We ran PBEsol + Boltzmann transport with electron-phonon scattering on rock-salt LuBi in Fm-3m (remark: the same calculation in r2SCAN missed its lab check on Hall coefficients for a constant mean free path; without dispersion, so weakly bound layers or chains may lie too far apart) and found that its 295 K ordinary Hall coeff. (low field, − for electrons, + for holes) is 14.8 ×10⁻¹⁰ m³/C and its phonon-limited Hall mobility μ_H at 295 K is 74 cm² V⁻¹ s⁻¹.